Task: estimate the GW (G0W0 from PBEsol) result for Sr2OTe (space group #129) (at 8 GPa).
Answer: calculated band gap 2.75 eV

Task: estimate the r2SCAN+rVV10 result for Sr2NiO3Br (space group P4/nmm) (on the lattice of Sr2NiO3Cl).
Answer: calculated band gap 0.00 eV

Q: What does rVV10 give for Fe7Ni (space group #225) (remark: not the ground state)?
A: The calculated band gap is 0.00 eV.

Task: estimate the HSE06 hybrid DFT result for Ta2MnSe4 (space group #12) (spins parallel).
Answer: calculated band gap 0.00 eV

Task: estimate the DFT (PBEsol) result for Ba2Sr2Se3Te (space group #139) (at 8 GPa).
Answer: calculated band gap 1.15 eV

Task: estimate the SCAN0 result for AgCuZnSiSe4 (space group #82).
Answer: calculated band gap 2.26 eV

Q: What does HSE06 hybrid DFT give for Cr2Al (space group #164) (spins up-up-down)?
A: The calculated band gap is 0.00 eV.

Task: estimate the HSE06+D3 result for C4H8N2O2Se (space group #2) (at 1.5 GPa).
Answer: calculated band gap 3.21 eV